Computed values

We ran DFT (r2SCAN) on the (10-10) surface of Sn3Pt2Sc3 in P-62m (19.3 Å film) and found that its density of states within about 0.2 eV of the Fermi level is 0.459 states/eV per atom.

We ran LAK on Sn2VO6 in C2/m (remark: doubtful: it includes the strain energy of another functional's geometry) and found that its formation energy is -2.18 eV/atom.

When a freestanding sheet of Mo3NbS8 in Cm (2 layers) is calculated with HSE06+D3(BJ), the density of states within about 0.2 eV of the Fermi level is 0.193 states/eV per atom.

When neutral molybdenum on the rhodium site (next to 4 Mo and 8 Rh) in Rh2Mo in Cmcm (36-atom cell) is calculated with DFT (r2SCAN), the mean outward shift of the defect site's first shell of neighbours is -0.001 Å and the largest shift of a host atom is 0.057 Å.

When Sr substituting for Sc in Sc2IrO6 in P42/mnm (1 in 8) is calculated with PET-OMat-S (machine-learned potential), the substitution energy is 3.84 eV.

We ran HISS on GaPSe4 in P-1 and found that its calculated widest gap near the Fermi level is 2.103 eV and its calculated gap between filled and empty levels is 2.103 eV.

We ran r2SCAN+SOC on GaTi3N in P4/mbm and found that its density of states within about 0.2 eV of the Fermi level is 0.702 states/eV per atom.

When the (010) surface of Sn2Zn2Sr in P21/m (9.0 Å film) is calculated with DFT-PBEsol, the work function is 3.84 eV.

We ran r2SCAN+D3(BJ) on a sulfur atom occupying a selenium lattice site in HfSeTe in C2/m (1 in 12) (remark: doubtful: the average over energy may be far from the value at the Fermi level itself, and can even change the other way) and found that its density of states within about 0.4 eV of the Fermi level is 0.103 states/eV per atom.

When the (010) surface of Nb3AsP2 in Fdd2 (10.7 Å film) is calculated with BEEF-vdW, the work function is 4.15 eV.

When Ag3Au2 in C2/m is calculated with MACE-MPA-0 (machine-learned potential), the volume is 18.0 Å³/atom.

We ran r2SCANh on an iron atom occupying a vanadium lattice site in VTiO4 in Pmc21 (1 in 4) and found that its calculated widest gap near the Fermi level is 1.350 eV, its calculated gap between filled and empty levels is 1.350 eV, its net spin moment of the cell is 7 μB and its largest spin moment on one atom is 3.994 μB.

We ran DFT (r2SCAN) on CoBaSe2O8 in R-3 and found that its lattice constant a is 5.035 Å and its lattice constant c is 22.46 Å.

When Cd2OTe in I-42d is calculated with revTPSS, the density of states within about 0.4 eV of the Fermi level is 0.212 states/eV per atom.

When Ga3IrMg3Ge2 in P-62m is calculated with MACE-MPA-0 (machine-learned potential) (remark: without LO-TO splitting), the highest zone-center phonon frequency is 195 cm-1.

When SnIn2GeTe4 in P2/m is calculated with DFT-PBEsol, the density of states within about 0.4 eV of the Fermi level is 0.405 states/eV per atom, the shear modulus (Hill average) is 15.97 GPa, the Young's modulus (Hill average) is 43.23 GPa and the Poisson's ratio (Hill average) is 0.353.